[rev-vdW-DF2] dissociation of adsorbed NH₃ into adsorbed NH₂ and H on the Al/Sc-terminated Al₃Sc(111) surface (remark: not checked against measurements): reaction energy for separately adsorbed reactants and products = -0.44 eV
[ωB97M-V//ωB97X-D3(BJ)] the gas-phase dissociative electron attachment e⁻ + Hf(NH2)(NMe2)3 → Hf(NH2)(NMe2)2 + NMe2⁻ (remark: not checked against measurements): thermodynamic threshold energy at 0 K = 3.64 eV
[r²SCAN] InGaZnO₄ (amorphous, low density, 5.24 g/cm³), Zn atom (bonded to 4 O and 1 H; to 4 O without the defect; 1.81 Å from the defect) at interstitial H (charge -1; as H on metal; nearest metals Zn at 1.7 Å, Zn at 1.8 Å, In at 3.1 Å, In at 3.4 Å and Zn at 3.7 Å) (remark: such values missed their lab check; a learned potential made the glass; the structure isn't a minimum in HSE06; usually not the lowest form at this charge; includes a lasting rearrangement of the glass): ⁶⁷Zn quadrupole coupling constant (C_Q) = -15.7 MHz, asymmetry η_Q of the quadrupole coupling tensor = 0.77
[RPBE//r2SCAN+rVV10] H-terminated Si(001)-(2×1) under +1.5% in-plane strain, reaction Si2H6(g) + H* → SiH3* + SiH4(g) (exchange with a surface group; the molecule's Si atom gives one of its own H atoms to the leaving group, and takes the surface's) at a surface Si atom, 2.44 nm² cell (remark: not checked against measurements): transition-state energy relative to the adsorbed state = 1.58 eV, ΔE_TS with reactants at infinite separation as reference = 1.94 eV, reverse activation energy from an intermediate = 1.92 eV, overall energy barrier including desorption (largest rise from any state to a later one) = 1.94 eV